Calculated properties

| Formula | Method | Remark | Shortest distance to an Au atom at the most stable adsorption site [Å] | Height above the topmost atom of the clean surface at the most stable adsorption site [Å] | net atomic charge from Bader analysis at the most stable site [e] | abs(ms) of the adatom from Hirshfeld partitioning, lowest-energy adsorption site [Bohr magnetons] | Energy in the hcp hollow less that in the fcc hollow [eV] |
|---|---|---|---|---|---|---|---|
| one Ni adatom on strained Au(111) (εxx = εyy = +3%) | r2SCAN+rVV10 | functionals disagree on its spin | 2.46 | 1.53 | 0.40 | 1.11 | 0.062 |